## TbFe2Ge2 (I4/mmm)
r2SCAN meta-GGA results
bare intraband plasma frequency ħω_p: 3.93 eV
smallest principal value of unscreened ħω_p: 3.72 eV
lowest volume plasmon energy E_p: 16.48 eV
−Re(ε)/Im(ε) at a wavelength of 633 nm: 0.05
solar absorptance at zero transmittance: 48 %
visible light transmittance of a 10 nm film: 33 %